Q: What does rev-vdW-DF2 give for the reaction Ru(acac)2(CO)2* → Ru(CH3C(O)CC(CH3)O)(acac)(CO)2* + H* on Al-terminated RuAl(100) precovered with 11.2 H per nm² (1.61 nm² cell, acac: acetylacetonate) (remark: this method missed its lab check on clean surfaces' barriers; the barrier may be far too high, as the path may not begin at the reactant's lowest pose)?
A: The intrinsic activation energy of the surface step, from the adsorbed reactant is 2.05 eV and the transition-state energy relative to that on the clean surface, both referenced to the gas phase is 0.08 eV.